First-principles data

RbBaSrO6Br (space group R3m) was studied in DFT-r2SCAN (remark: without LO-TO splitting), where its highest phonon wavenumber at q = 0 (without LO–TO splitting) equals 629 cm^-1. Within r²SCAN+rVV10, NaNCO (space group #160) (at 7.5 GPa) is found to have a theoretical energy band gap of 5.13 eV.